First-principles data

Calculations on NaCuZrS3 [Cmcm] with PBE yield a density of 3.80 g/cm3 and a cohesive energy per atom of 4.55 eV atom⁻¹.
Calculations on CuLuSi [P63mc, No. 186] with r²SCAN yield a density of 8.63 g/cm3, a formation energy ΔEcp relative to the most competing phases of -49 meV per atom, a cohesive energy per atom of 4.99 eV atom⁻¹ and a DOS at EF of 0.17 per eV per atom.
Calculations on HgY2Li2TeSe4 [P3m1, No. 156] with r2SCAN+D4 yield a density of 5.49 g/cm3.
With r²SCAN, we obtain for AgPdO3 [Cmmm] a density of 7.40 g/cm3, a formation energy ΔEcp relative to the most competing phases of 12 meV per atom, a cohesive energy per atom of 3.46 eV atom⁻¹ and a DOS at EF of 0.41 per eV per atom.
Calculations on ScCuK2F6 [Fm-3m, No. 225] with r²SCAN yield a density of 3.39 g/cm3, a formation energy ΔEcp relative to the most competing phases of 101 meV per atom and a cohesive energy per atom of 4.63 eV atom⁻¹.
Calculations on tetragonal spinel nickel rhodite with r2SCAN+U yield a density of 7.14 g/cm3.
Calculations on BaZnC2O6 [I-42d, No. 122] with r²SCAN yield a density of 3.60 g/cm3 and a cohesive energy per atom of 5.48 eV atom⁻¹.
With r²SCAN, we obtain for Ni3O4 [Fd-3m] a density of 5.98 g/cm3, a cohesive energy per atom of 4.74 eV atom⁻¹ and a DOS at EF of 0.448 per eV per atom.
With r2SCAN+rVV10, we obtain for Hg4AsSeBr [R3m, No. 160] a density of 8.03 g/cm3, a formation energy ΔEcp relative to the most competing phases of 62 meV per atom and a cohesive energy per atom of 1.63 eV atom⁻¹.
With r²SCAN, we obtain for InTi2 [I4/mmm, No. 139] a density of 6.21 g/cm3, a formation energy ΔEcp relative to the most competing phases of 8 meV per atom, a cohesive energy per atom of 4.13 eV atom⁻¹ and a DOS at EF of 0.60 per eV per atom.
Calculations on Ga3CoTb8 [P63mc, No. 186] with r²SCAN yield a density of 8.50 g/cm3 and a formation energy ΔEcp relative to the most competing phases of -29 meV per atom.
With r²SCAN, we obtain for AlEuF5 [C2/c, No. 15] a density of 4.44 g/cm3, a formation energy ΔEcp relative to the most competing phases of 42 meV per atom and a cohesive energy per atom of 5.39 eV atom⁻¹.
Calculations on magnesium azide (Mg(N3)2) [P-4n2, No. 118] with r²SCAN yield a density of 1.42 g/cm3, a formation energy ΔEcp relative to the most competing phases of 324 meV per atom and a cohesive energy per atom of 4.26 eV atom⁻¹.
With r²SCAN, we obtain for RhScS3 [P-1, No. 2] a density of 4.21 g/cm3 and a cohesive energy per atom of 5.02 eV atom⁻¹.
Calculations on Tl3VO4 [Imm2] with PBEsol yield a density of 7.90 g/cm3.
With r2SCAN+rVV10, we obtain for NaCl-type thallium(I) bromide a density of 6.56 g/cm3 and a cohesive energy per atom of 2.84 eV atom⁻¹. Experimentally, TlBr (B2, Pm-3m) has a density of 7.557 g/cm³. Experimentally, TlBr (Pm-3m) has a cohesive energy of 2.4 eV per atom.
With r²SCAN, we obtain for RhPSe [P213, No. 198] a density of 7.15 g/cm3, a formation energy ΔEcp relative to the most competing phases of 20 meV per atom and a cohesive energy per atom of 4.52 eV atom⁻¹. In the lab, it shows a density of 7.26 g/cm³ (pyrite type, 298 K, ordered, X-ray density).
Calculations on vacancy-ordered double perovskite cesium zirconium bromide with r2SCAN+rVV10 yield a density of 4.43 g/cm3, a formation energy ΔEcp relative to the most competing phases of -99 meV per atom and a cohesive energy per atom of 3.75 eV atom⁻¹.
Calculations on Sn3PtRh2Zr3 [Imm2, No. 44] with r²SCAN yield a density of 8.91 g/cm3, a formation energy ΔEcp relative to the most competing phases of 36 meV per atom, a cohesive energy per atom of 5.73 eV atom⁻¹ and a DOS at EF of 1.28 per eV per atom.
With r2SCAN+rVV10, we obtain for Fe2O2Br [Immm, No. 71] a density of 4.97 g/cm3, a formation energy ΔEcp relative to the most competing phases of 136 meV per atom, a cohesive energy per atom of 4.65 eV atom⁻¹ and a DOS at EF of 1.48 per eV per atom.
With PBE, we obtain for UThC3 [I213, No. 199] a density of 11.70 g/cm3, a formation energy ΔEcp relative to the most competing phases of 57 meV per atom, a cohesive energy per atom of 7.39 eV atom⁻¹ and a DOS at EF of 0.86 per eV per atom.
Calculations on brunogeierite (iron orthogermanate) with r2SCAN+U yield a density of 5.49 g/cm3 and a formation energy ΔEcp relative to the most competing phases of -41 meV per atom. In the lab, Fe2GeO4 (Fd-3m) shows a density of 5.55 g/cm³ (spinel).
Calculations on ReBaO3Cl3 [R3, No. 146] with r2SCAN+rVV10 yield a density of 4.40 g/cm3, a formation energy ΔEcp relative to the most competing phases of 65 meV per atom and a cohesive energy per atom of 4.84 eV atom⁻¹.
Calculations on Ba2FeSbO6 [Fm-3m] with r2SCAN+U yield a density of 6.82 g/cm3.
With PBE, we obtain for EuCaTe2 [Pnma, No. 62] a density of 5.42 g/cm3, a formation energy ΔEcp relative to the most competing phases of 34 meV per atom, a cohesive energy per atom of 3.81 eV atom⁻¹ and a DOS at EF of 0.16 per eV per atom.
Calculations on PaAcO4 [R-3m, No. 166] with r²SCAN yield a density of 9.70 g/cm3, a formation energy ΔEcp relative to the most competing phases of -113 meV per atom and a cohesive energy per atom of 7.46 eV atom⁻¹.
With r²SCAN, we obtain for TiLa2H2O4 [I4/mmm, No. 139] a density of 5.81 g/cm3 and a cohesive energy per atom of 5.87 eV atom⁻¹.
With r²SCAN, we obtain for ZnNaN [P63/mmc, No. 194] a density of 4.20 g/cm3, a cohesive energy per atom of 2.55 eV atom⁻¹ and a DOS at EF of 0.005 per eV per atom.
Calculations on monoclinic molybdenum dioxide [P21/c, No. 14] with r2SCAN+rVV10 yield a density of 6.51 g/cm3, a formation energy ΔEcp relative to the most competing phases of -64 meV per atom, a cohesive energy per atom of 6.06 eV atom⁻¹ and a DOS at EF of 0.16 per eV per atom. In experiments on it, the density is 6.47 g/cm³ (given as specific gravity) and the cohesive energy is 6.03 eV per atom (atomization enthalpy at 298 K, from measured heats, thermochemical cycle).
Calculations on Pa2BaO6 [P4/mmm, No. 123] with r²SCAN yield a density of 7.06 g/cm3, a formation energy ΔEcp relative to the most competing phases of -11 meV per atom and a cohesive energy per atom of 7.25 eV atom⁻¹.
Calculations on AlMgLiF6 [P2, No. 3] with r²SCAN yield a density of 3.29 g/cm3, a formation energy ΔEcp relative to the most competing phases of 15 meV per atom and a cohesive energy per atom of 5.06 eV atom⁻¹.
Calculations on MnP2O7 [P21, No. 4] with r²SCAN yield a density of 3.20 g/cm3, a formation energy ΔEcp relative to the most competing phases of 9 meV per atom and a cohesive energy per atom of 5.20 eV atom⁻¹.